Compound, Symmetry, Case, Theory, Result
In₂PtYb, "Cmcm, #63", -, r2SCAN meta-GGA, bulk modulus B 85 GPa
BaSrNi3, P3m1, -, r²SCAN+rVV10, average Bader charge of Ba 0.83 e; average Bader charge of Sr 0.73 e; average Bader charge of Ni -0.51 e
Fe3Si, P4/mmm, -, r2SCAN meta-GGA, minimum Fe–Si interatomic distance 2.44 angstrom; shortest Fe–Fe bond length 2.47 angstrom
Ge₃SbTe₆, "P2₁/m, #11", 121Sb nuclear gamma resonance (NGR) spectrum, r²SCAN+rVV10, δ(Sb) relative to InSb -4.53 mm/s; eQV_zz(Sb) 3.64 mm/s; zz component of the Sb electric-field-gradient tensor in its principal axis system -8.29 ×10²¹ V/m²; quadrupole asymmetry parameter for antimony 0.61
CuMn₃O₈, "R3̄m, #166", -, r²SCAN+U, net spin moment 0.00 μ_B/atom
F₄LiSnTl, "P2₁/m, #11", -, r2SCAN meta-GGA, electron effective mass at 12° from [101̄] 1.2 m_e; effective electron mass in the b direction 1.3 m_e; electron effective mass at 3° from [101] 2.2 m_e
CrNi3Pt4, I4/mmm, -, r2SCAN meta-GGA, magnetization 0.023 T; spin polarization ratio at the Fermi level -54 %
Co₆Sn₆Ti, "P6/mmm, #191", -, r2SCAN meta-GGA, zz component of the Ti electric-field-gradient tensor in its principal axis system -0.18 ×10²¹ V/m²; quadrupole asymmetry parameter for titanium 0.00; magnitude of CQ(Ti) 1.08 MHz; Ti NQR frequency ν_NQR (highest line) 0.231 MHz; zz component of the Co electric-field-gradient tensor in its principal axis system 5.65 ×10²¹ V/m²; quadrupole asymmetry parameter for cobalt 0.58